Relaxed structures from a DFT study of Ga on Hf's site near the interface of amorphous HfO2 on amorphous InGa3Zn2O8

They can include metastable forms and reference structures, such as a clean host or a free molecule. Learned potentials proposed many of the starting structures, and made any amorphous part.

A periodic cell (Ga31Hf39In10O160Zn20, charge +1), relaxed in r2SCAN:
260
Lattice="11 0 0 0 11 0 0 0 25.96" pbc="T T T"
Ga 0.878 4.793 0.15
O 0.593 1.249 0.375
Ga 1.797 9.259 0.529
O 4.503 5.691 0.706
O 0.631 7.846 0.652
O 4.297 10.939 0.651
O 10.218 5.749 0.872
O 3.472 8.415 0.884
Zn 4.729 1.848 1.004
In 9.691 2.391 1.084
O 7.632 9.876 1.322
O 7.199 5.83 1.619
Zn 7.238 0.778 1.734
O 1.801 5.428 1.664
Zn 7.076 7.909 1.783
In 9.729 9.783 1.833
O 0.966 10.248 1.9
Zn 5.703 4.544 2.033
Ga 1.357 1.222 2.122
O 6.196 2.577 2.124
Ga 4.485 9.729 2.095
O 3.114 1.96 2.173
Ga 0.459 6.713 2.209
O 9.087 7.736 2.305
O 0.543 2.962 2.368
In 3.43 6.719 2.442
O 9.284 0.812 2.47
Ga 8.869 5.53 2.507
O 8.846 3.654 2.551
Zn 2.622 3.783 2.688
O 5.215 8.028 2.839
O 5.734 0.015 3.004
O 1.654 7.801 3.099
O 4.231 4.872 3.349
O 3.29 10.112 3.445
O 10.557 5.725 3.507
Zn 7.499 2.807 3.632
Zn 4.002 0.949 3.716
Ga 1.451 9.597 3.717
Ga 0.16 4.014 3.869
O 1.14 0.693 4.035
O 10.267 9.611 3.991
O 8.119 6.022 4.236
In 10.052 0.767 4.503
O 1.893 4.237 4.538
In 9.044 7.903 4.474
Ga 6.722 10.615 4.49
Ga 5.422 7.844 4.7
O 7.083 8.847 4.669
O 7.987 0.959 4.933
O 3.445 6.88 4.855
O 10.239 2.931 5.035
O 6.563 3.532 5.097
Ga 3.458 5.027 5.147
O 3.65 1.931 5.268
Ga 7.19 5.163 5.534
O 1.59 9.27 5.575
O 5.87 6.409 5.719
O 5.85 0.217 5.992
In 1.865 1.206 6.013
Ga 2.744 7.998 6.13
Zn 5.025 2.871 6.179
O 4.557 8.671 6.332
O 9.719 7.868 6.439
O 10.794 0.303 6.54
Zn 10.991 9.293 6.677
Ga 7.435 1.102 6.773
Ga 10.431 3.381 6.805
O 4.048 4.512 6.835
Ga 4.716 10.355 7.125
O 1.033 2.618 7.323
O 10.525 5.126 7.31
O 7.928 5.178 7.25
Zn 5.653 7.221 7.413
O 3.002 10.987 7.388
O 6.292 2.318 7.579
O 9.068 2.298 7.562
Ga 9.108 6.598 7.622
O 2.019 7.423 7.719
O 8.298 10.744 7.78
Ga 9.919 0.611 8.209
O 7.392 7.639 8.244
Zn 0.913 5.874 8.299
O 5.754 10.393 8.626
In 7.688 3.606 8.671
O 0.364 9.836 8.655
Ga 4.205 4.678 8.778
O 4.535 6.654 8.885
Ga 7.434 9.419 8.862
Ga 2.174 10.345 8.91
Zn 1.749 2.681 9.028
Zn 5.45 1.549 9.186
O 3.753 2.892 9.159
O 10.193 6.909 9.208
Ga 2.834 7.395 9.46
O 6.015 4.634 9.593
O 2.35 5.488 9.631
O 3.442 9.18 9.575
O 1.935 0.791 9.976
O 9.897 1.02 10.037
Ga 10.704 8.709 10.019
O 7.162 2.07 10.099
O 8.939 9.345 10.135
In 6.324 6.66 10.197
O 8.863 4.182 10.443
O 6.424 8.855 10.499
O 1.313 7.869 10.617
Ga 9.55 5.895 10.685
Ga 4.854 9.907 10.659
O 4.816 0.73 10.782
O 1.137 3.167 10.781
Ga 8.307 0.971 11.027
Zn 0.472 0.495 11.151
In 3.295 2.031 11.212
O 8.146 6.883 11.204
Ga 1.839 4.828 11.448
Zn 7.199 3.518 11.532
O 3.546 4.057 11.724
O 10.954 5.347 11.728
Ga 7.952 8.841 11.697
O 5.061 6.724 11.866
O 0.079 9.657 11.886
In 10.254 3.204 12.064
O 7.717 10.723 12.239
O 4.496 9.403 12.379
O 8.339 2.161 12.516
Ga 4.738 5.106 12.545
Ga 1.129 8.101 12.511
O 10.972 1.352 12.832
O 2.102 6.379 12.85
O 2.814 1.005 12.956
O 6.282 4.221 12.99
Zn 5.677 8.103 13.182
O 1.277 3.779 13.349
O 10.585 7.451 13.431
O 7.577 8.286 13.385
Zn 10.375 10.484 13.486
Zn 3.485 10.291 13.633
O 9.71 4.243 13.91
Hf 0.246 5.573 13.912
Hf 7.425 0.879 14.101
Hf 1.551 1.992 14.126
O 2.106 8.691 14.075
O 4.327 5.304 14.403
Zn 8.917 7.513 14.521
O 5.734 2.108 14.705
Hf 3.179 6.979 14.712
O 8.946 10.769 14.768
O 4.908 8.021 14.971
Hf 5.798 4.098 15.051
O 0.569 10.938 15.066
O 6.128 10.697 15.271
O 8.445 2.23 15.385
O 1.667 5.726 15.399
O 3.014 2.491 15.528
O 3.352 10.643 15.538
O 7.373 5.141 15.698
O 10.085 6.029 15.678
O 0.374 2.343 15.777
Hf 9.17 4.162 15.905
Hf 9.949 0.973 16.125
Hf 4.615 1.089 16.123
O 7.927 7.992 16.12
Hf 1.602 9.565 16.129
Hf 6.139 8.952 16.414
O 2.692 7.74 16.606
O 0.009 8.239 16.655
O 5.427 3.965 17.021
O 10.974 4.209 17.142
Hf 0.717 6.345 17.099
Hf 1.846 3.091 17.179
O 5.454 7.251 17.546
O 10.131 10.516 17.515
O 5.965 1.249 17.64
Hf 9.139 8.647 17.64
Hf 6.85 5.747 17.817
O 3.516 1.953 17.922
O 9.532 1.954 17.92
O 8.464 4.397 17.909
O 7.503 9.832 17.859
O 2.156 10.19 17.891
O 2.184 4.928 18.046
O 4.951 9.756 17.97
Hf 3.674 8.138 18.441
O 1.049 1.896 18.6
O 8.233 7.028 18.629
Hf 5.338 2.895 18.803
O 10.718 5.878 18.912
Hf 10.105 3.754 18.951
O 1.629 7.598 18.96
Hf 6.415 10.957 19.246
Hf 10.04 0.506 19.279
Hf 2.681 0.57 19.316
O 6.005 4.895 19.39
O 10.132 8.625 19.48
O 3.805 6.555 19.729
O 6.963 2.18 19.842
Hf 1.731 5.712 19.947
O 4.662 0.932 20.018
Ga 9.541 6.859 20.074
O 3.221 9.484 20.107
O 8.367 10.843 20.187
O 0.755 10.903 20.19
O 0.72 3.959 20.348
O 4.213 3.424 20.42
O 9.776 2.216 20.527
O 8.941 4.846 20.514
Hf 0.984 8.85 20.534
O 6.201 9.628 20.899
Hf 4.727 5.284 21.124
O 2.391 1.642 21.153
O 0.393 6.87 21.24
O 8.391 7.467 21.446
Hf 0.578 2.305 21.531
Hf 7.716 3.128 21.454
O 2.648 5.554 21.737
Hf 4.38 9.042 21.838
Hf 8.214 9.499 21.778
O 9.291 4.71 21.912
O 10.366 9.49 21.913
Hf 4.242 1.986 21.994
O 6.662 4.824 21.955
O 5.309 7.136 21.996
O 2.311 8.433 22.154
O 6.269 2.107 22.53
O 4.261 10.929 22.51
Hf 7.121 6.635 22.84
O 4.253 3.931 22.885
Hf 1.627 6.738 23.038
O 0.452 0.876 23.206
O 8.687 2.553 23.172
O 0.536 3.39 23.166
O 7.218 8.615 23.434
O 8.705 10.609 23.476
Hf 10.698 10.103 23.756
Hf 9.667 4.225 23.924
O 0.293 8.136 23.929
O 3.202 1.651 24.028
O 4.312 8.869 23.994
O 8.663 6.183 24.3
O 5.832 5.896 24.447
O 3.129 6.319 24.37
Hf 7.084 2.104 24.498
O 0.329 5.701 24.453
Hf 3.934 10.795 24.556
O 6.067 0.22 24.667
Hf 1.299 2.074 24.668
Hf 4.124 4.429 24.772
O 1.91 10.235 24.94
Hf 7.499 9.877 25.135
O 8.093 3.775 25.232
Hf 10.166 7.258 25.325
Hf 4.643 7.395 25.348
O 5.397 2.962 25.422
O 10.687 3.403 25.506
O 2.332 3.749 25.467
O 9.578 9.278 25.525
Zn 7.248 5.405 25.724
O 8.197 1.109 25.897
O 6.378 8.242 25.888

A periodic cell (Ga31Hf39In10O160Zn20, charge +1), relaxed in r2SCAN:
260
Lattice="11 0 0 0 11 0 0 0 25.96" pbc="T T T"
Ga 0.954 4.845 0.165
O 0.615 1.269 0.365
Ga 1.803 9.287 0.536
O 4.331 10.97 0.649
O 0.635 7.871 0.652
O 4.507 5.738 0.758
O 10.21 5.779 0.849
O 3.479 8.449 0.902
Zn 4.754 1.882 1
In 9.672 2.43 1.074
O 7.636 9.922 1.301
O 7.211 5.845 1.632
Zn 7.244 0.817 1.703
O 1.808 5.463 1.694
Zn 7.091 7.937 1.766
In 9.725 9.816 1.832
O 0.958 10.274 1.898
Ga 1.358 1.248 2.118
O 6.223 2.605 2.107
Zn 5.697 4.58 2.073
Ga 4.495 9.76 2.104
O 3.125 1.982 2.162
Ga 0.451 6.747 2.213
O 9.088 7.771 2.309
O 0.548 2.981 2.37
O 9.277 0.85 2.454
Ga 8.871 5.553 2.525
In 3.433 6.747 2.482
O 8.863 3.679 2.574
Zn 2.626 3.794 2.713
O 5.227 8.057 2.848
O 5.737 0.046 3.001
O 1.645 7.836 3.099
O 4.228 4.877 3.375
O 3.287 10.141 3.439
O 10.557 5.747 3.502
Zn 7.515 2.816 3.644
Zn 4 0.974 3.717
Ga 1.447 9.63 3.721
Ga 0.15 4.029 3.87
O 1.14 0.713 4.034
O 10.258 9.645 3.988
O 8.122 6.049 4.248
In 10.052 0.79 4.506
O 1.88 4.255 4.547
In 9.046 7.932 4.482
Ga 6.722 10.643 4.485
Ga 5.442 7.872 4.709
O 7.092 8.876 4.672
O 7.985 0.983 4.932
O 3.43 6.888 4.853
O 10.23 2.946 5.035
O 6.549 3.556 5.082
Ga 3.446 5.037 5.166
O 3.643 1.949 5.27
Ga 7.186 5.178 5.536
O 1.588 9.288 5.577
O 5.865 6.424 5.717
O 5.847 0.226 5.989
In 1.867 1.206 6.023
Ga 2.74 8.01 6.13
Zn 5.025 2.882 6.181
O 4.556 8.678 6.328
O 9.722 7.875 6.443
O 10.795 0.31 6.544
Zn 10.995 9.297 6.692
Ga 7.432 1.1 6.782
Ga 10.428 3.387 6.809
O 4.048 4.52 6.843
Ga 4.72 10.359 7.129
O 1.034 2.628 7.318
O 10.52 5.134 7.301
O 7.922 5.179 7.25
Zn 5.644 7.214 7.423
O 3.004 10.985 7.393
O 6.286 2.32 7.575
O 9.065 2.299 7.563
Ga 9.099 6.604 7.624
O 2.018 7.427 7.717
O 8.297 10.737 7.776
Ga 9.912 0.612 8.211
O 7.389 7.638 8.237
Zn 0.906 5.876 8.298
O 5.759 10.395 8.626
In 7.677 3.604 8.671
O 0.364 9.824 8.661
Ga 4.188 4.668 8.79
O 4.528 6.65 8.892
Ga 7.43 9.412 8.869
Ga 2.174 10.334 8.914
Zn 1.743 2.667 9.029
Zn 5.438 1.544 9.19
O 3.747 2.875 9.157
O 10.184 6.901 9.211
Ga 2.828 7.388 9.464
O 6.001 4.623 9.593
O 2.345 5.474 9.622
O 3.442 9.173 9.581
O 1.924 0.779 9.975
O 9.888 1.004 10.038
Ga 10.698 8.697 10.026
O 7.159 2.047 10.085
O 8.929 9.331 10.142
In 6.307 6.645 10.21
O 8.85 4.17 10.438
O 6.412 8.838 10.501
O 1.31 7.852 10.619
Ga 9.539 5.881 10.686
Ga 4.848 9.894 10.679
O 4.807 0.718 10.789
O 1.116 3.151 10.772
Ga 8.294 0.943 11.026
Zn 0.464 0.468 11.151
In 3.279 2.011 11.223
O 8.134 6.868 11.204
Ga 1.822 4.808 11.444
Zn 7.187 3.486 11.526
O 3.531 4.04 11.709
O 10.947 5.336 11.717
Ga 7.94 8.813 11.71
O 5.049 6.705 11.88
O 0.069 9.626 11.89
In 10.234 3.179 12.054
O 7.692 10.692 12.231
O 4.491 9.388 12.396
O 8.315 2.129 12.509
Ga 4.717 5.083 12.55
Ga 1.111 8.064 12.52
O 10.936 1.315 12.82
O 2.093 6.35 12.848
O 2.768 0.971 12.95
O 6.256 4.18 12.973
Zn 5.668 8.082 13.202
O 1.26 3.745 13.332
O 10.566 7.421 13.442
O 7.572 8.256 13.405
Zn 10.361 10.451 13.49
Zn 3.44 10.258 13.634
O 9.685 4.221 13.878
Hf 0.231 5.539 13.906
Hf 7.394 0.833 14.098
Hf 1.5 1.956 14.126
O 2.079 8.653 14.09
O 4.324 5.264 14.408
Zn 8.893 7.45 14.556
O 5.687 2.062 14.703
Hf 3.169 6.939 14.722
O 8.924 10.722 14.756
Hf 5.812 4.058 15.035
O 4.902 7.975 14.987
O 0.564 10.932 15.087
O 6.112 10.648 15.267
O 8.398 2.171 15.374
O 1.658 5.68 15.392
O 2.933 2.415 15.547
O 3.321 10.587 15.54
O 0.248 2.379 15.722
O 7.389 5.086 15.657
O 10.091 5.96 15.679
Hf 9.206 4.07 15.902
Hf 9.914 0.923 16.121
Hf 4.589 1.023 16.119
Hf 1.571 9.514 16.148
O 7.929 7.897 16.184
Hf 6.146 8.907 16.429
O 2.675 7.693 16.609
O 10.991 8.174 16.69
O 5.416 3.974 17.015
Hf 0.709 6.273 17.105
Hf 1.795 3.036 17.189
O 10.964 4.173 17.195
O 10.152 10.452 17.504
O 5.97 1.229 17.604
O 5.445 7.215 17.566
Hf 9.142 8.578 17.716
O 8.442 4.354 17.833
Hf 6.856 5.698 17.787
O 3.518 1.92 17.919
O 9.533 1.931 17.904
O 4.957 9.738 17.933
O 7.515 9.791 17.862
O 2.212 10.073 17.908
O 2.183 4.874 18.031
Hf 3.674 8.116 18.431
O 1.064 1.72 18.531
O 8.188 6.96 18.695
Hf 5.327 2.854 18.754
O 10.716 5.847 18.942
Hf 10.019 3.776 19.017
O 1.635 7.562 18.989
Hf 10.145 0.504 19.235
Hf 6.494 10.986 19.24
Hf 2.721 0.497 19.311
O 6.105 4.78 19.413
O 10.1 8.51 19.549
O 3.775 6.449 19.684
O 6.988 2.138 19.779
Hf 1.736 5.666 19.945
O 4.692 0.936 20.006
Ga 9.447 6.655 20.148
O 3.335 9.446 20.111
O 8.464 10.811 20.13
O 0.821 10.812 20.18
O 0.78 3.879 20.285
O 4.226 3.416 20.403
O 9.845 2.155 20.512
Hf 0.94 8.777 20.543
O 8.994 4.723 20.575
O 6.272 9.798 20.946
O 2.408 1.614 21.132
Hf 4.728 5.253 21.066
O 5.771 7.304 21.221
Hf 7.665 3.302 21.275
O 0.423 6.797 21.308
Hf 0.602 2.305 21.526
O 8.493 7.452 21.566
O 2.651 5.502 21.738
Hf 8.271 9.512 21.739
Hf 4.428 9.099 21.833
O 10.416 9.504 21.935
Hf 4.268 1.983 21.968
O 6.665 4.915 22.005
O 2.342 8.437 22.144
O 4.931 6.991 22.412
O 6.289 2.138 22.49
O 4.239 10.943 22.509
O 4.279 3.925 22.875
Hf 7.097 6.705 22.89
O 8.673 2.934 23.011
Hf 1.683 6.75 23.017
O 0.491 3.444 23.147
O 0.456 0.919 23.23
O 7.14 8.684 23.389
O 8.726 10.633 23.445
Hf 10.734 10.123 23.764
O 0.338 8.156 23.943
O 3.213 1.681 24.031
O 4.316 8.916 24.049
Hf 9.74 4.278 24.055
O 8.719 6.153 24.194
Hf 7.093 2.155 24.419
O 3.205 6.328 24.369
O 0.39 5.735 24.48
O 5.897 5.883 24.54
O 6.074 0.291 24.626
Hf 3.938 10.824 24.57
Hf 1.322 2.11 24.673
Hf 4.165 4.454 24.741
O 1.909 10.264 24.947
Hf 7.506 9.946 25.109
Hf 10.19 7.295 25.314
O 5.473 2.995 25.394
O 8.216 3.711 25.358
Hf 4.664 7.423 25.397
O 2.38 3.784 25.465
O 9.577 9.294 25.501
O 10.77 3.437 25.558
O 8.212 1.101 25.812
Zn 7.267 5.309 25.773
O 6.417 8.274 25.871

A periodic cell (Ga31Hf39In10O160Zn20, net moment 1 μB), relaxed in r2SCAN:
260
Lattice="11 0 0 0 11 0 0 0 25.96" pbc="T T T"
Ga 0.947 4.817 0.156
O 0.652 1.276 0.395
Ga 1.762 9.316 0.503
O 4.308 10.967 0.648
O 0.51 7.969 0.702
O 4.486 5.729 0.764
O 10.202 5.784 0.848
O 3.406 8.442 0.901
Zn 4.772 1.865 0.994
In 9.747 2.402 1.104
O 7.706 9.909 1.261
Zn 7.285 0.796 1.681
O 1.801 5.466 1.678
O 7.146 5.832 1.723
Zn 7.08 7.937 1.722
In 9.78 9.77 1.792
O 1.01 10.295 1.923
Ga 1.405 1.235 2.14
O 6.223 2.587 2.129
Zn 5.678 4.547 2.095
Ga 4.485 9.74 2.077
O 3.157 1.98 2.186
Ga 0.451 6.75 2.187
O 9.035 7.746 2.335
O 0.581 2.975 2.393
O 9.311 0.817 2.464
Ga 8.868 5.576 2.512
In 3.427 6.734 2.482
O 8.891 3.687 2.553
Zn 2.61 3.789 2.715
O 5.207 8.046 2.845
O 5.77 0.017 2.971
O 1.652 7.814 3.111
O 4.207 4.859 3.387
O 10.571 5.756 3.493
O 3.321 10.128 3.46
Zn 7.541 2.827 3.62
Zn 4.048 0.963 3.713
Ga 1.477 9.609 3.721
Ga 0.136 4.038 3.87
O 10.29 9.612 3.975
O 1.161 0.708 4.057
O 8.178 6.013 4.293
In 10.068 0.76 4.495
In 9.05 7.92 4.482
Ga 6.737 10.623 4.466
O 1.865 4.236 4.573
Ga 5.44 7.858 4.699
O 7.09 8.857 4.685
O 8.004 0.952 4.934
O 3.431 6.869 4.869
O 10.223 2.935 5.029
O 6.584 3.531 5.09
Ga 3.432 5.019 5.172
O 3.669 1.942 5.265
Ga 7.197 5.163 5.543
O 1.602 9.277 5.584
O 5.871 6.408 5.707
O 5.853 0.212 5.972
In 1.885 1.217 6.014
Ga 2.744 7.994 6.136
Zn 5.045 2.88 6.17
O 4.56 8.663 6.333
O 10.799 0.301 6.548
O 9.722 7.874 6.452
Zn 0 9.292 6.682
Ga 7.436 1.089 6.765
Ga 10.431 3.376 6.798
O 4.056 4.506 6.847
Ga 4.725 10.351 7.113
O 1.04 2.624 7.316
O 10.521 5.121 7.303
O 7.917 5.172 7.269
Zn 5.647 7.201 7.41
O 3.014 10.987 7.389
O 6.294 2.303 7.574
O 9.071 2.293 7.563
Ga 9.105 6.594 7.622
O 2.02 7.408 7.721
O 8.295 10.733 7.778
Ga 9.912 0.606 8.204
O 7.388 7.629 8.236
Zn 0.909 5.859 8.299
O 5.757 10.384 8.618
In 7.683 3.589 8.673
O 0.374 9.806 8.659
Ga 4.195 4.655 8.789
O 4.534 6.639 8.888
Ga 7.431 9.404 8.861
Ga 2.179 10.326 8.902
Zn 1.746 2.657 9.027
Zn 5.442 1.531 9.184
O 3.751 2.863 9.159
O 10.191 6.888 9.212
Ga 2.833 7.375 9.463
O 6.005 4.609 9.596
O 2.352 5.461 9.624
O 3.443 9.162 9.572
O 1.929 0.768 9.969
O 9.893 0.992 10.033
Ga 10.705 8.684 10.022
O 7.16 2.039 10.089
O 8.935 9.319 10.133
In 6.315 6.634 10.199
O 8.856 4.158 10.442
O 6.416 8.83 10.494
O 1.316 7.839 10.62
Ga 9.546 5.868 10.688
Ga 4.85 9.885 10.665
O 4.809 0.707 10.784
O 1.129 3.14 10.774
Ga 8.301 0.938 11.024
Zn 0.469 0.456 11.146
In 3.282 2.003 11.22
O 8.14 6.858 11.196
Zn 7.195 3.483 11.531
Ga 1.833 4.798 11.45
O 3.541 4.029 11.714
O 10.955 5.321 11.719
Ga 7.945 8.81 11.7
O 5.059 6.686 11.871
O 0.07 9.614 11.886
In 10.245 3.172 12.066
O 7.699 10.687 12.226
O 4.487 9.372 12.379
O 8.325 2.123 12.508
Ga 1.116 8.051 12.518
Ga 4.73 5.069 12.557
O 10.947 1.306 12.814
O 2.1 6.335 12.848
O 2.776 0.962 12.944
O 6.264 4.165 12.985
Zn 5.671 8.069 13.183
O 1.269 3.729 13.337
O 10.572 7.403 13.435
O 7.575 8.245 13.39
Zn 10.365 10.45 13.485
Zn 3.454 10.248 13.627
O 9.694 4.215 13.883
Hf 0.243 5.524 13.917
Hf 7.401 0.839 14.101
Hf 1.515 1.939 14.136
O 2.084 8.642 14.079
O 4.334 5.259 14.412
Zn 8.903 7.438 14.538
O 5.693 2.063 14.73
Hf 3.175 6.934 14.723
O 8.93 10.724 14.749
O 4.908 7.97 14.966
Hf 5.819 4.055 15.058
O 0.573 10.936 15.074
O 6.117 10.647 15.246
O 8.405 2.171 15.372
O 1.671 5.671 15.399
O 3.32 10.582 15.524
O 2.944 2.403 15.554
O 0.258 2.382 15.723
O 7.404 5.08 15.655
O 10.107 5.949 15.684
Hf 9.22 4.066 15.919
Hf 9.924 0.925 16.119
Hf 4.599 1.003 16.142
O 7.947 7.908 16.148
Hf 1.576 9.512 16.142
Hf 6.16 8.903 16.403
O 2.688 7.698 16.602
O 0.004 8.168 16.676
O 5.429 4.009 17.04
Hf 0.727 6.273 17.122
Hf 1.813 3.037 17.2
O 10.989 4.175 17.204
O 10.161 10.454 17.494
O 5.993 1.258 17.603
O 5.472 7.245 17.555
Hf 9.152 8.576 17.692
O 8.454 4.351 17.837
Hf 6.86 5.699 17.799
O 7.517 9.786 17.832
O 3.536 1.923 17.926
O 9.544 1.934 17.892
O 4.946 9.789 17.868
O 2.2 10.085 17.895
O 2.216 4.88 18.042
Hf 3.687 8.139 18.432
O 1.079 1.721 18.528
O 8.221 6.953 18.651
Hf 5.336 2.881 18.789
O 10.734 5.85 18.948
Hf 10.042 3.785 19.03
O 1.655 7.554 18.98
Hf 10.135 0.506 19.233
Hf 6.476 10.977 19.204
Hf 2.739 0.489 19.314
O 6.123 4.829 19.447
O 10.107 8.507 19.519
O 3.855 6.519 19.698
O 6.993 2.181 19.792
O 4.716 0.944 19.998
Hf 1.776 5.673 19.956
O 3.332 9.466 20.083
O 8.424 10.839 20.107
Ga 9.432 6.664 20.157
O 0.814 10.821 20.184
O 0.819 3.888 20.294
O 4.259 3.443 20.433
O 9.891 2.156 20.483
Hf 0.926 8.779 20.536
O 9.015 4.734 20.57
O 6.219 9.65 20.806
O 2.443 1.587 21.126
Hf 4.777 5.334 21.148
Hf 7.658 3.345 21.294
O 0.414 6.789 21.294
O 8.31 7.508 21.445
Hf 0.642 2.278 21.512
O 2.705 5.572 21.741
Hf 8.213 9.53 21.706
Hf 4.43 9.051 21.831
O 10.366 9.47 21.903
Hf 4.296 1.995 21.979
O 6.702 4.963 22.039
O 5.301 7.172 22.021
O 2.331 8.44 22.111
O 6.297 2.172 22.512
O 4.357 10.945 22.517
O 4.283 3.946 22.889
O 8.732 2.838 22.951
Hf 1.648 6.764 23.031
Hf 7.141 6.769 23.009
O 0.597 3.426 23.129
O 0.46 0.919 23.212
O 7.059 8.804 23.324
O 8.725 10.655 23.424
O 9.085 6.061 23.595
Hf 10.721 10.123 23.734
Hf 9.797 4.219 23.946
O 0.354 8.173 23.938
O 3.245 1.665 24.009
O 4.241 8.879 24.006
Hf 7.123 2.209 24.43
O 3.132 6.303 24.385
O 0.442 5.731 24.526
O 5.791 5.927 24.507
Hf 3.994 10.814 24.549
O 6.127 0.305 24.692
Hf 1.357 2.068 24.679
Hf 4.155 4.447 24.76
O 1.926 10.315 24.934
O 8.059 7.153 25.135
Hf 7.545 9.911 25.077
O 8.133 3.902 25.16
Hf 10.14 7.267 25.273
O 5.466 3 25.413
Hf 4.559 7.415 25.383
O 10.756 3.415 25.539
O 2.387 3.734 25.497
O 9.662 9.419 25.485
Zn 7.213 5.422 25.82
O 8.258 1.243 25.855
O 6.202 8.437 25.933
